With r2SCAN, we obtain for NbO2 (niobium dioxide) [I4_1/amd, no. 141] (ε_biax = -0.5% in the (110) plane) an a-axis length of 4.012 Å, a c lattice constant of 8.756 Å, a ρ of 5.887 g/cc, an avg. NN distance r_NN of 2.006 Å, a shortest center-to-vertex distance in the Nb coordination polyhedron of 2.006 Å and a longest Nb bond length in the first coordination shell of 2.145 Å. As measured, unstrained NbO2 (I41/a) has a density of 5.9 g/cm³ (single crystal, 293 K).
With revTPSS, we obtain for D022 TaNi3 [I4/mmm] a mean density of states in a window of roughly ±0.2 eV centred on E_F of 0.390 states/eV per atom and a mean Fermi speed of 4.261 10⁵ m/s.
Calculations on GaAlAsP [Pmm2, no. 25] with B3LYP yield a calculated E_g of 2.53 eV.
Calculations on RbScO2 [R-3m, no. 166] with PET-OMat-S (machine-learned potential) (remark: without LO-TO splitting) yield an ω_max(Γ) of 501 cm-1.
Calculations on NaBiS2 (sodium bismuth sulfide) [R-3m, no. 166] (ε_biax = -1.6% in the (0001) plane) with LDA yield a V/N of 22.6 Å3/atom.
With PET-MAD-S 1.6 (machine-learned potential), we obtain for HfO2 (hafnium oxide) [Pca2_1, no. 29] (+2% [100] uniaxial strain) a strain energy E_s of 4.004 meV atom⁻¹ and a uniaxial stress (tension positive) of 5.591 GPa.
With HSE06+D3(BJ), we obtain for Al2NP [P3m1, no. 156] a calculated E_g (direct) of 0.227 eV.
With PBEsol, we obtain for Fe9PtSn2 [Cmmm, no. 65] (+1.2% [100] uniaxial strain) a V/N of 13.0 Å3/atom.